3C-SiC [F-43m], Au on Si's site, net spin 3 μB at charge 0 and 2 μB at charge -1
functional: r²SCAN
remark: the spin is unsure; such barriers missed their lab check, and real ones can be far lower
Marcus electron-capture barrier, q = 0: 0.03 eV
activation barrier for capture of a hole at charge -1, Marcus model: 1.34 eV